Simulation summary

YRu2Si2 (space group I4/mmm), at 4 GPa; PBEsol; density of states within about 0.2 eV of the Fermi level 0.504 states/eV per atom
L12 PdAu3 (space group Pm-3m); PBE (remark: doubtful); density of states within about 0.2 eV of the Fermi level 0.335 states/eV per atom
Sr4Ga2PN (space group Amm2); PBE; density of states within about 0.2 eV of the Fermi level 0.493 states/eV per atom
NbOTe, sheet, on the lattice of NbOSe; PW91; density of states within about 0.2 eV of the Fermi level 1.133 states/eV per atom
HfMoCN (space group P3m1), -3.6% biaxial strain in the (0001) plane, other dimensions held; SCAN; density of states within about 0.2 eV of the Fermi level 0.733 states/eV per atom; mean Fermi velocity 3.130 10⁵ m/s
PtCuAl5 (space group Cm), on the lattice of NiCuAl5; r²SCAN; density of states within about 0.2 eV of the Fermi level 0.292 states/eV per atom
TaInS2 (space group P63/mmc); r²SCAN; density of states within about 0.2 eV of the Fermi level 0.361 states/eV per atom
PdSe (space group P63/mmc); SCAN; density of states within about 0.2 eV of the Fermi level 0.450 states/eV per atom; mean Fermi velocity 4.903 10⁵ m/s
NbWTe4, sheet; PBE (remark: doubtful: the average over energy may be far from the value at the Fermi level itself, and can even change the other way); density of states within about 0.2 eV of the Fermi level 0.668 states/eV per atom
TiSSe, sheet, +2.4% uniaxial strain in its plane, at right angles to a shortest lattice vector; LDA (VWN); density of states within about 0.2 eV of the Fermi level 0.256 states/eV per atom
AgFeP (space group P-62m); PBE; density of states within about 0.2 eV of the Fermi level 0.924 states/eV per atom; spin polarisation near the Fermi level -38.48 %; largest spin moment on one atom 2.645 μB
HfZrNb2N4 (space group Pmmm); PBE; density of states within about 0.2 eV of the Fermi level 0.458 states/eV per atom